First-principles data

NiRu [No. 166] ((0001) biaxial strain, ε = +1.5%) was studied in AM05, where its density of states within about 0.2 eV of the Fermi level equals 1.451 states/eV per atom and its mean Fermi velocity equals 3.471 10⁵ m/s.